At the a collision-limit estimate on CCSD(T)//PBE0-D3(BJ) with Lindemann falloff level, the gas-phase reaction cyclo[CH(CH3)CH2CH2CH2CH2CH2] → cyclo[CH2CH2CH2CH2CH2CH] + CH3 (remark: not checked against measurements) shows a lg(k_upper / s⁻¹) at 300 °C, 100 Pa of N₂ of -14.4. At the RPBE//r²SCAN+rVV10 level, the reaction Sn (second layer) + Si (top layer) → Sn (top layer) + Si (second layer) (direct exchange between the top two layers; the two bonded atoms swap places directly, with no adatom or vacancy to help) on clean strained Si(001)-(2×1), ε_∥ = +1.5% (2.44 nm² cell) (remark: not checked against measurements; a bare dimer is flat rather than buckled in some state; on this stretched face a flat dimer may be lower) shows an energy of reaction of -0.46 eV and a reaction energy to the product, at the best site found of -0.72 eV. At the rev-vdW-DF2 level, CCHC(ads) → CCC(ads) + H(ads) on TiSi(210) (Si termination, b < c < a setting) shows a breaking C-H bond distance at the TS of 1.52 Å, a ν‡ (magnitude of the imaginary frequency, fixed slab) of 1226 cm-1, a Bader charge on the adsorbate in the transition state (net) of -2.44 e and a ZPE correction to E_a,fwd of -0.16 eV. At the r²SCAN+rVV10 level, the reaction Ru(PhEt)(Et-chd) → Ru(PhEt)* + Et-chd* (Ru(PhEt)(Et-chd) = (1-ethyl-1,4-cyclohexadiene)(ethylbenzene)ruthenium) at a full inhibitor layer of acetic acid (bound by AcOH → C2H3O2* + ½ H2; 7.6 per nm²) on bare ruthenium(0001) (1.57 nm² cell) (remark: not checked against measurements; a structure isn't fully relaxed; a surface atom is drawn up, over an unknown barrier; from a constrained structure, not a true saddle; its electronic state is in doubt) shows a transition-state energy relative to the separated reactants of 5.97 eV, an E_a from the adsorbed state of 6.51 eV and a TS energy on the inhibited surface relative to that on the uninhibited surface, each at its best site of 8.08 eV. At the a collision-limit estimate on r²SCAN-D4//PBE0-D3(BJ) level, the gas-phase reaction InH2(hmds) → InH2 + hmds (hmds: bis(trimethylsilyl)amido) (remark: not checked against measurements) shows an upper-bound log10 k(p→∞) at 200 °C, with k in s⁻¹ of -15.7, an upper-bound log10 k(p→∞) at 300 °C, with k in s⁻¹ of -9.6 and an upper-bound log10 k(p→∞) at 400 °C, with k in s⁻¹ of -5.4. At the HSE06 on r²SCAN geometries level, an O atom (bonded to 3 In at 2.01 to 2.10 Å) in non-crystalline In₂O₃ (defect-free, quenched sample 1) (remark: such values missed their lab check; a learned potential made the glass) shows a ¹⁷O QCC (C_Q) of 6.66 MHz. At the PBE0-D3(BJ)//ωB97X-D3(BJ) level, gaseous GaCl2(OH2) (name: aquadichlorogallium) (remark: not checked against measurements) shows an ionization energy without geometry relaxation of 8.57 eV, an adiabatic ionisation energy of 7.02 eV, an EA (vertical) of 1.72 eV, an adiabatic electron affinity (AEA) with the anion as a loose complex of fragments of 2.90 eV and a VDE of the anion (dissociated into weakly bound fragments) of 4.04 eV. At the ωB97M-V//ωB97X-D3(BJ) level, the ligand redistribution NbI₅(g) + SiH₂Cl₂(g) → NbClI₄(g) + SiH₂ClI(g) (remark: not checked against measurements) shows a 298 K activation enthalpy for the singlet channel measured from the separated-reactant asymptote of 71.8 kJ mol⁻¹. According to HSE06 (partly with r²SCAN force constants) + T-matrix and Boltzmann transport, interstitial As in 3C-SiC in F-43m (charge +1, 2 unpaired electrons, no free-carrier scattering, 1e20 defects/cm³) (remark: the same calculation in r2SCAN missed its lab check on dopants that give free carriers; the defect's scattering is probably a little low; leaves out scattering by the defect's spin or reorientation; may not be converged in the phonon mesh; rough, as a distortion around the defect is nearly unstable) has a lattice thermal conductivity at 300 K with defect scattering from force-constant changes only (defect mass neglected) of 178 W/mK. At the PBE0-D3(BJ) on r²SCAN+rVV10 geometries level, the reaction Si-C + H2O → Si-OH + H-C of one molecule with one Si-C bond in amorphous SiCN:H with a hydrogen content of 39 at.% (simulation cell Si₃₆N₂₂C₂₈H₅₄) (at one 1.92 Å bond picked for a low transition state, with the attacked Si bonded to 2 N and 2 C, and the leaving C to 1 H and 3 Si at angles of 93°, 102° and 146° to the bond) (remark: the glass is a bond-switching model) shows a calculated HOMO–LUMO gap at Γ of the initial molecule-free cell of 5.49 eV, a calculated zone-center band gap of the supercell with the intact molecule next to the reaction site of 5.42 eV, a calculated zone-centre energy gap of the cell at the reaction's saddle point of 5.45 eV and a calculated Γ–Γ gap of the periodic cell in the product configuration of 5.47 eV. At the rev-vdW-DF2 level, the (0001) surface of hexagonal Pd₂Si in P-62m (outer planes as cut: Pd3Si2/Pd3Si/Pd3Si2/Pd3Si at depths of 0.0/1.7/3.5/5.2 Å) (remark: not checked against measurements) shows a work function Φ of 4.7 eV. In experiments on Pd2Si (P-62m), the work function is 5.1 eV (approximate mid-value of reported values). At the r²SCAN-D4//ωB97X-D3(BJ) level, the gas-phase ion-pair formation e⁻ + MoCl3(OMe) → MoCl3⁻ + OCH3⁺ (rearranged) + e⁻ (remark: not checked against measurements) shows a thermochemical onset at 0 K of 8.45 eV. According to ωB97X-D3(BJ), gaseous SiMe(NCO) (name: (isocyanato)(methyl)silicon) has a Si–C distance (center to ligand) of 1.885 Å, a d(Si–N) of 1.747 Å and a C–Si–N valence angle of 97 deg. At the r²SCAN+rVV10 level, Hf₀.₅Zr₀.₅O₂ with the monoclinic P21/c structure and dual cation substitution by La (12.5%) and Nb (12.5%) (stress-free, one quasi-random Hf12Zr12La4Nb4O64 cell) (remark: not checked against measurements; the monoclinic phase is strongly distorted) shows a tr(ε_∞)/3 of 4.87. At the HSE06 level, an adatom of Sb on free-standing monolayer 1T-ZrSe2 (remark: such sites, shapes and spins missed their lab check) shows a μ_spin, net, at charge -1 of 0.0 μ_B, a d_min(Sb–Se) in charge state -1 of 2.57 Å, a height of the Sb atom above the outermost atomic plane (q = -1) of 1.13 Å and a q_Bader(Sb), charge state -1 of 0.06 e. At the ωB97M-V//r²SCAN+rVV10 level, the reaction Ga* + F* + Sn(acac)2(g) → Ga(acac)* + SnF(acac)(g) at a top Ga atom (originally bonded to 3 F and 2 O) on fluorinated β-Ga₂O₃(010) with 11.6×10¹⁴ F/cm² (1.37 nm² cell) (remark: not checked against measurements; the surface is metastable, as it has a lower form) shows a reaction energy of the ligand uptake step of -1.27 eV.